Task: estimate the optB88-vdW//rev-vdW-DF2 result for N2H4* dissociation to 2 NH2* on Ir(100) (remark: not checked against measurements).
Answer: energy change of the surface reaction, each species adsorbed on its own -2.13 eV

Q: What does optB88-vdW//rev-vdW-DF2 give for the C54-TiSi2(111) surface step SiH3Cl(a) → SiH3(a) + Cl(a) (Si-terminated, 1.7 C6H6/nm² preadsorbed) (A = 1.82 nm²) (remark: not checked against measurements; a pose with a barely broken bond is lower; an adsorbed state may be short-lived)?
A: The energy change of the surface reaction, each species adsorbed on its own is -0.27 eV.

Task: estimate the rev-vdW-DF2 result for AlCl4(ads) → AlCl3(ads) + Cl(ads) on Al-terminated D023-ZrAl3(110) (remark: this method puts whole depositions too far uphill).
Answer: energy change of the surface reaction, each species adsorbed on its own -0.42 eV

Q: What does RPBE//r2SCAN+rVV10 give for the reaction Br* + H* → HBr(g) (recombinative desorption) at two neighbouring rebonded atoms at a step's foot (Ge-Br and Ge-H) on otherwise chlorine-terminated Si(001) 2x1 surface with rebonded SB-type steps (surface supercell of 4.73 nm²) (remark: not checked against measurements)?
A: The reaction energy including product desorption is 1.91 eV.

Q: What does r2SCAN+rVV10//rev-vdW-DF2 give for the reaction OH* → H* + O* on Rh(100) (remark: not checked against measurements)?
A: The energy change of the surface reaction, each species adsorbed on its own is -0.03 eV.

Task: estimate the RPBE//r2SCAN+rVV10 result for the reaction Al(CH3)3(g) → Al(CH3)2* + CH3* (dissociative adsorption; Al(CH3)2 goes to the N rest atom and CH3 to the Al adatom) at an adatom and the nearest rest atom (bare Al and bare N) on clean AlN(000-1) surface with aluminum adatoms in a (2×2) arrangement (surface supercell of 1.00 nm²) (remark: not checked against measurements; other bonds change too).
Answer: energy of reaction, from isolated reactants to product -4.51 eV

Q: What does PBE0-D3(BJ) on r2SCAN+rVV10 geometries give for the reaction Al-O + H2 → Al-H + H-O of one molecule with one Al-O bond in Al2SiO5 with an amorphous structure (average of 3 typical bonds) (remark: the same calculation in r2SCAN+rVV10 missed its lab check on reaction energies; a learned potential made the glass; the search is unsure in glasses with a metal; many such bonds gave no path; at some sites the attacked bond doesn't fully break)?
A: The overall reaction energy from the free gas molecule and guest-free glass to the product (negative if downhill) is 2.05 eV.

Q: What does RPBE//rev-vdW-DF2 give for the reaction Al(N(CH3)2)2I* → Al(N(CH3)2)I* + N(CH3)2* on Al/Cu-terminated η2-CuAl(001) (axes b < c < a) (remark: this method puts whole depositions too far uphill)?
A: The energy change of the surface reaction, each species adsorbed on its own is 0.13 eV.

Task: estimate the r2SCAN+rVV10//rev-vdW-DF2 result for the reaction Al(C2H5)(dmap)* → Al(dmap)* + C2H5* on Al-terminated Ni2Al3(10-11) (dmap: 1-dimethylamino-2-propoxide) (remark: this method puts whole depositions too far uphill).
Answer: energy change of the surface reaction, each species adsorbed on its own -0.07 eV

Q: What does optB88-vdW//rev-vdW-DF2 give for CCCC(CF2)O* → CCCC(CF)O* + F*, Al/Cu-terminated θ-CuAl2(101) (remark: not checked against measurements; the surface itself rearranges)?
A: The energy change of the surface reaction, each species adsorbed on its own is -1.78 eV.

Q: What does r2SCAN+rVV10 give for the reaction Y-O + H2 → Y-H + H-O of one molecule with one Y-O bond in Y2O3 with an amorphous structure (one typical site with d(Y–O) = 2.29 Å, CN(attacked Y) = 6 O, CN(leaving O) = 4 Y, ∠Y–O–Y = 99°, 114° and 120° to this bond) (remark: this method missed its lab check on reaction energies; a learned potential made the glass; other bonds change too; the search is unsure in glasses with a metal; the molecule splits at another bond first; the attacked bond doesn't fully break)?
A: The overall reaction energy from the free gas molecule and guest-free glass to the product (negative if downhill) is 1.03 eV.

Q: What does RPBE//rev-vdW-DF2 give for the reaction HCOOH* → HCOO* + H* on Pt(111) (remark: not checked against measurements)?
A: The energy change of the surface reaction, each species adsorbed on its own is 0.12 eV.